DFT results

amorphous InGaZnO4 of low density (5.53 g/cm³), In atom (neighbours O at 2.03, 2.04, 2.06 and 2.09 Å; nearest metal Ga at 3.37 Å; 2.83 Å from the defect) at an O vacancy (charge +1; the missing O was bonded to 3 In and 1 Zn; nearest metals In at 1.9 Å, Zn at 2.2 Å, In at 2.5 Å, In at 2.8 Å and In at 2.9 Å)
functional: DFT (r2SCAN)
remark: not checked against measurements; a learned potential made the glass; this method's Ga and In couplings were 30 to 70% too small in two measured radicals; the isotropic part lacks core polarization; this form is never the stable one in HSE06
¹¹⁵In Fermi contact hyperfine coupling: 223 MHz
smallest-magnitude principal value of the ¹¹⁵In hyperfine tensor: 220 MHz
A$_{mid}$(¹¹⁵In) (hyperfine principal value of intermediate magnitude): 221 MHz
largest-magnitude eigenvalue of the In-115 hyperfine matrix: 230 MHz